| compound | case | theory | remark | result |
|---|---|---|---|---|
| the gas-phase reaction Al(CH3)I2 → AlI + CH3I | - | ωB97M(2)//PBE0-D3(BJ) | the same calculation in ωB97M-V missed its lab check on main-group barriers; the program warned about an electronic state | activation enthalpy at 298 K (one step) 392.0 kJ/mol |
| an O vacancy with added N near the interface of amorphous HfO2 on amorphous InGaZn4O7 | 0.2 Å into the amorphous HfO2 from interface 1 | r²SCAN | one site in one model; a metastable level in HSE06; the glass itself may hold the carrier; includes a wider rearrangement of the stack; the same calculation in HSE06 missed its lab check | transition level above valence band of amorphous InGaZn4O7 (+2/+1) 0.94 eV; transition level above valence band of amorphous InGaZn4O7 (+1/0) 1.06 eV |
| heazlewoodite (Ni3S2) | after r2SCAN structural relaxation | HSE06 + Boltzmann transport with a constant mean free path | the same calculation in r2SCAN missed its lab check | apparent carrier density from the size of the mean Hall coefficient at 295 K 4.78 ×10²² cm⁻³; Hall mobility at 295 K per nm of mean free path 0.829 cm²/(V s) |
| GaF3(01-12) with an extra GaF3 formula unit | reaction Ga* + 3 F* + 2 Sn(acac)2(g) → GaF(acac)2(g) + 2 SnF(acac)(g) at the added Ga atom (originally bonded to 6 F), in-plane supercell area: 2.01 nm2 | rev-vdW-DF2//r2SCAN+rVV10 | r2SCAN+rVV10 missed its lab check on which materials etch | overall reaction energy per atom removed 0.79 eV |